First-principles data

Within r2SCAN, one added atom of niobium in TaB2 (P6/mmm) (kick-out configuration on an Ta site) is found to have a Nb site moment, m(Nb) of 0 μ_B, a defect relaxation volume of 33.1 Å3 and a shortest niobium-boron distance of 2.18 angstrom.
Within TASK, interstitial C near the interface of nitrided SiO2 on the polar faces of 4H-SiC (0.4 Å into the 4H-SiC from interface 1, the Si face, (0001), of 4H-SiC against nitrided SiO2, bonded to 4 Si at charge +2, bonded to 4 Si at charge -2) (remark: one site in one model; the defect moves or rebonds away from this site; a charge may be bound only by the small cell; its depth differs with its charge; the same calculation in HSE06 missed its lab check) is found to have a thermodynamic charge-state transition energy (+2/+1) measured from the valence band top of 4H-SiC of 0.30 eV.
The Si-H pair (Si(In)–H(i)) in zinc blende InP (F-43m) (charge 0, atom: Si with 1 H at 1.53 Å and 4 P at 2.30 to 2.82 Å, part of the defect) was studied in HSE06 ΔSCF on r2SCAN geometries (remark: such values missed their lab check; one k-point can split like atoms by about 0.3 eV; the frozen core may make Si's shifts 10 to 20% too large), where its Si 2p XPS chemical shift vs. Si on the In site (q = +1) equals -0.71 eV.
Within DD-PBE0 on HSE06 geometries, a Co interstitial in zinc blende GaAs (F-43m) (charge +1, spin 1, about Td symmetry, nucleus: Ga with 4 As at 2.45 to 2.47 Å, 4.71 Å from the atom with the most spin, mean of 12 alike) (remark: the isotropic part lacks core polarization) is found to have a Fermi contact term for ⁶⁹Ga of 11.4 MHz and an axial hyperfine coupling constant b of ⁶⁹Ga (with A∥ = a + 2b) of 0.98 MHz.
The reaction Ca-O + NH3 → Ca-NH2 + H-O of one molecule with one Ca-O bond in amorphous CaMgSi2O6 network (one reaction site selected for a low transition state, bond length 2.38 Å, 5 O on the attacked Ca, 1 Si and 3 Ca on the leaving O, angles to that bond at O of 112°, 118° and 136°) was studied in PBE0-D3(BJ) on r2SCAN+rVV10 geometries (remark: barely checked against measurements; a learned potential made the glass; other bonds change too; probably about 0.2 eV too low, to judge by coupled cluster on molecules; the search is unsure in glasses with a metal), where its saddle-point energy (isolated molecule + pristine glass taken as zero) equals 0.80 eV and its barrier height from the molecule's lowest-energy configuration adjacent to the bond equals 0.86 eV.
Within ωB97X-D3(BJ), the reactant complex of the gas-phase abstraction Rh(Me-amd)(CO)2 + Cl → Rh(CH3NC(CH2)NCH3)(CO)2 + HCl (doublet; Me-amd: N,N'-dimethylacetamidinate) is found to have an entropy relative to the separated reactants at 298 K and 1 bar of -129.0 J/(mol K), a length of the additional Rh-Cl bond between the two reactants of 2.46 angstrom, a Mayer bond order (MBO) of the additional Rh–Cl bond linking the reactants of 0.85, a Hirshfeld partial charge summed over the first reactant's atoms of 0.40 e and a total spin population on the atoms of the first reactant of 0.78.
Within HSE06, an O vacancy with added 2 F near the interface of SiO2 on Si(001) (model 2) (1.4 Å into the amorphous SiO2 from interface 1) (remark: one site in one model; not checked against measurements) is found to have a binding energy of 2 F relative to free atoms (positive = bound), in charge state 0 before and after of 10.03 eV, an E_bind (positive = bound) referenced to 2 F atoms in vacuum, E_F = E_V of Si of 10.03 eV, a binding energy vs. 2 free F atoms (bound if > 0), Fermi energy at the centre of the Si gap of 10.03 eV and an E_bind (positive = bound) referenced to 2 F atoms in vacuum, E_F = E_C of Si of 10.03 eV.
gaseous BH3(NMe3) (name: trihydrido(trimethylamine)boron) was studied in G0W0@ωB97X-D3(BJ)//ωB97X-D3(BJ), where its electron binding energy of occupied level 1, numbered downward from the highest with degenerate levels taken together equals 10.5 eV, its electron binding energy of occupied level 2, numbered downward from the highest with degenerate levels taken together equals 11.7 eV, its electron binding energy of occupied level 3, numbered downward from the highest with degenerate levels taken together equals 13.9 eV, its electron binding energy of occupied level 4, numbered downward from the highest with degenerate levels taken together equals 14.1 eV, its electron binding energy of occupied level 5, numbered downward from the highest with degenerate levels taken together equals 15.0 eV and its electron binding energy of occupied level 6, numbered downward from the highest with degenerate levels taken together equals 15.1 eV.
Within TASK on r2SCAN geometries, Sn-substituted BAs (F-43m, B-site dopant fraction 6.25%, dopant concentration 2.3×10²¹ cm⁻³) (neutral dopants on a regular lattice, r2SCAN cell of the dopant-free crystal, SOC off) (remark: not checked against measurements; the Fermi level is uncertain) is found to have an electron Fermi energy referenced to the conduction band edge of 0.461 eV.
Si substituting for Mo at the coincidence interface of tetragonal MoSi2(110) with bcc Ta(110) (1 antisite per 1.06 nm², 3:7 surface-cell coincidence, twist 24.7°, Ta strain 1.4% and -3.1%) was studied in RPBE (remark: not checked against measurements; an idealized interface, with no sites tried inside the Ta), where its lowest segregation energy, referenced to a substitutional site in bulk MoSi2 (negative values favour segregation) equals -2.75 eV.
Within PBEsol, zinc and germanium co-doped AlN, hexagonal BN-like polymorph with planarity enforced, 4.17% and 4.17% of cation sites respectively (stress-free, Al44Zn2Ge2N48 SQS supercell, one configuration) (remark: not checked against measurements) is found to have a total energy relative to the wurtzite structure of 218.9 meV per formula unit.
Co in place of Ti at the (101) twin boundary in C54-phase TiSi2 (1.24 solute atoms per nm², with a the shortest axis and c the longest) was studied in r2SCAN + Landauer transport (remark: this method missed its lab check on pure metals' clean boundaries; may not be converged), where its solute-induced increase in specific grain boundary resistance equals 0.646 fΩ m², its specific resistance (resistance × area) equals 1.63 fΩ m², its mean reflection coefficient for electrons equals 51.1 % and its Landauer conductance per unit cross-sectional area equals 0.3142 ×10¹⁵ S/m².
Se on O's site in alpha-Al2O3 (R-3c) (in its lowest form at each charge) was studied in HSE06 (remark: not checked against measurements), where its minimum principal component of the elastic dipole tensor for q = 0 (positive = expansive) equals 20.4 eV, its intermediate eigenvalue of the elastic dipole tensor in charge state 0 (positive for lattice expansion) equals 28.9 eV and its largest eigenvalue of the defect force-dipole tensor at charge 0 (positive when the defect expands the lattice) equals 39.1 eV.
an O vacancy near the interface of amorphous La2O3 on amorphous SiO2 (0.1 Å into the amorphous SiO2 from interface 2, at a site bonded to 2 La + 1 Si, Fermi level at the VBM of amorphous La2O3, against O2 molecules) was studied in r2SCAN (remark: one site in one model; not converged with the cell's size; not checked against measurements), where its formation energy for a defect charge of +1 equals 3.44 eV and its formation energy for a defect charge of 0 equals 5.43 eV.
An ordered monolayer of the amine C6H7N (R-NH2 → RNH2*, R = phenyl) on bare Au(111) substrate (4.58 molecules per square nanometre, with 2 in the computational cell) was studied in rev-vdW-DF2 (remark: this kind of calculation missed its lab check; such changes were mostly too negative; without the herringbone reconstruction; no molecule is bonded to the surface), where its work function shift ΔΦ on coating equals -0.79 eV.
Within PBEsol, the band of the C-C stretch of CH3 bonded to C (2 modes per cell) at the reacting site after the step ZnEt2 → ZnEt* + Et* on bare Ir(111) (1.0 nm² cell) (remark: not checked against measurements; the product may have lower forms) is found to have a per-cell infrared absorption intensity for light polarized normal to the surface of 5.5 km/mol.
HCN on Rh(100) was studied in detailed balance with unit sticking on rev-vdW-DF2 (remark: this method missed its lab check on binding energies), where its log10(k_d/s⁻¹) for desorption at 200 °C equals -6.0, its log10(k_d/s⁻¹) for desorption at 300 °C equals -2.0 and its log10(k_d/s⁻¹) for desorption at 400 °C equals 0.8.
The reaction SiH3CH3(g) + H* → SiH2CH3* + H2(g) (exchange with a surface group; the two bonds swap partners) at a surface Ge atom on H-passivated Ge(001)-(2×1) (periodic surface cell, 2.56 nm²) was studied in HSE06-D3(BJ)//r2SCAN+rVV10 (remark: not checked against measurements), where its activation energy from the adsorbed state equals 2.29 eV, its TS energy vs. separated reactants equals 1.92 eV, its activation energy of the reverse reaction starting from the adsorbed products equals 2.42 eV and its overall barrier height, largest energy difference between any state and a later, higher one, counting desorption equals 2.29 eV.
the gas-phase dissociation SeCl(OtBu)⁺ → Se(OtBu) + Cl⁺ was studied in ωB97M-V//ωB97X-D3(BJ) (remark: not checked against measurements; the ion is at best metastable), where its energy change on dissociation at 0 K equals 7.24 eV.
Within CCSD(T)//ωB97X-D3(BJ), the gas-phase dissociation ZnMePh → ZnPh + CH3 (remark: not checked against measurements) is found to have a BDE at 0 K of 3.22 eV.
Within r2SCAN+rVV10, the band of the Al-N stretch of NH bonded to Al and Hf (mixed with the Hf-N stretch of NH bonded to Al and Hf; wag of NH2 bonded to Al and Hf; one mode per cell) at the reacting site after the step N-H* + HfCl4 → N-HfCl3* + HCl on AlN(10-10), with one NH2 on each top Al and one H on each top N (0.9 nm² cell) (remark: not checked against measurements; noisy force constants; the product may have lower forms) is found to have a per-cell infrared absorption intensity for light polarized normal to the surface of 36 km/mol.
The band of the symmetric Zr-O stretch of OH bonded to Hf and two Zr (one mode per cell) at the reacting site after the step O-H* + HfCl4 → O-HfCl3* + HCl on OH-terminated monoclinic ZrO2(001) (7.5 bridging OH nm⁻²) (supercell cross-section 1.1 nm²) was studied in rev-vdW-DF2 (remark: the product may have lower forms), where its average interatomic distance in the bonds that stretch equals 2.272 angstrom.
Within rev-vdW-DF2, a bilayer of ZrSSe (S-Zr-Se from the bottom) on PtSe2 in AbC BcA stacking (sites lettered from the bottom, anions in capitals, strained to a common lattice) (remark: not checked against measurements; sensitive to the choice of valence shells) is found to have a relative stacking energy (AbC AbC taken as zero) of 25.66 meV per unit cell and a vertical separation between the closest atomic planes of neighboring layers of 3.029 angstrom.
[Ti(C5H7O2)2(H2O)2]2+ in water (octahedral, singlet, ligand bound by 4 carbonyl O; ligand, in any protonation state: acetylacetonate) was studied in B3LYP-D4/C-PCM with no outer waters, where its O–H bond length for the most positively charged H equals 0.973 angstrom, its ZPVE equals 718.1 kJ mol⁻¹ and its coordination number of titanium equals 6.
a chromium adatom on copper (110) was studied in transition-state theory on PBEsol with r2SCAN+rVV10's prefactor (remark: the same calculation in r2SCAN+rVV10 missed its lab check on barriers), where its jump rate per path in the next-easiest direction after the easiest at 25 °C equals 3.6e-09 s⁻¹, its jump rate per path in the next-easiest direction after the easiest at 100 °C equals 6.2e-05 s⁻¹, its jump rate per path in the next-easiest direction after the easiest at 250 °C equals 4.1 s⁻¹ and its jump rate per path in the next-easiest direction after the easiest at 400 °C equals 2000 s⁻¹.
the reaction Al(N(CH3)2)(dmap)* → Al(N(CH3)2)* + dmap* on Al-terminated NiAl(100) (dmap: 1-dimethylamino-2-propoxide) was studied in harmonic transition-state theory on optB88-vdW//rev-vdW-DF2 (remark: the same calculation in rev-vdW-DF2 missed its lab check on barriers; only an estimate, as no saddle converged), where its log10 of the forward rate constant in s⁻¹ at 200 °C equals 3.7, its log10 of the forward rate constant in s⁻¹ at 300 °C equals 5.5, its log10 of the forward rate constant in s⁻¹ at 400 °C equals 6.8 and its 300 °C reverse rate constant per site at unit coverages, log10(k/s⁻¹) equals 5.3.
the reaction SiH2I2* → SiHI2* + H* on Si-terminated tetragonal WSi2(112) precovered with 9.6 CO per nm² (1.24 nm² cell) was studied in r2SCAN+rVV10//rev-vdW-DF2 (remark: the same calculation in rev-vdW-DF2 missed its lab check on clean surfaces' barriers; the layer has a lower arrangement that the search missed; the surface itself rearranges; counts from the reactant's rearranged layer; the search may have missed a lower arrangement of the layer; may include a further rebuilding of the surface; the layer is metastable; only an estimate, as no saddle converged; it binds differently on the clean surface; the top lies below the separated reactants or products), where its ΔΔE_TS (covered − clean, each vs. gas phase) equals 1.24 eV.
Within r2SCAN, an O atom (bonded to 2 In, 1 Ga and 1 Zn; to 2 In and 1 Ga without the defect; 3.73 Å from the defect) at an O vacancy with one H 4.0 Å away (charge +1; as H on metal; the missing O was bonded to 1 In and 2 Zn; the metals nearest to the vacant site are Zn at 1.8 Å, In at 2.2 Å, Zn at 2.3 Å, In at 2.8 Å and Ga at 3.1 Å) in a-InGaZnO4 (cooling rate 270 K/ps) (remark: not checked against measurements; a learned potential made the glass; includes a lasting rearrangement of the glass; without the cell's charged background, about 0.2 eV higher per unit of positive charge; with the core hole its sign may differ) is found to have an initial-state O 1s binding energy relative to the average for oxygen in the defect-free film of -0.06 eV and an initial-state O 1s core-level shift (CLS) from the same atom's binding energy in the pristine structure of 0.14 eV.
the gas-phase reaction ZrF4 + HBr → ZrBrF3 + HF was studied in ωB97X-D3(BJ), where its molar activation entropy from infinitely separated reactants along the singlet reaction path at 1 bar and 298 K equals -130.3 J/(mol K) and its change in zero-point energy on going from the free reactants to the singlet transition state equals 0.5 kJ mol⁻¹.
Within r2SCAN, GaSb (F-43m) with Ge on 6.25% of the Sb sites (1.1×10²¹ cm⁻³) (periodic array of neutral dopants, at the undoped r2SCAN+rVV10 lattice, no spin-orbit coupling) (remark: not checked against measurements) is found to have a calculated forbidden energy gap of the dopant-free host of 0.505 eV.
rutile-type TiO2 with 1 Ga on the Ti sublattice and 1 Cl on the O sublattice per 16-formula-unit cell (most stable arrangement identified, unstressed, Cm (No. 8), ideal rutile frame with a ≤ b, mechanically clamped monodomain at 0 K) was studied in PBEsol (remark: the same calculation in r2SCAN+rVV10 missed its lab check; the rutile cell can't hold a distortion that may lower it; the cell is polar, so this may be a frozen ferroelectric's response; undoped rutile TiO2 comes out much too soft), where its Tr(ε_static)/3 equals 157, its static relative permittivity along the a axis equals 104, its static permittivity ε_b equals 104 and its static permittivity parallel to the c axis equals 262.
An In atom (bonded to 4 O and 1 H; to 4 O without the defect; 2.06 Å from the defect) at interstitial H (charge -1; as H on metal; nearest metals In at 1.8 Å, In at 2.1 Å, Zn at 2.2 Å, Zn at 2.4 Å and Zn at 3.2 Å) in amorphous mixed oxide of indium, gallium and zinc in the atomic proportions 1:1:4 was studied in HSE06 on r2SCAN geometries (remark: such values missed their lab check, which had only other elements; a learned potential made the glass; usually not the lowest form at this charge), where its ¹¹⁵In NQCC (C_Q) equals -148 MHz.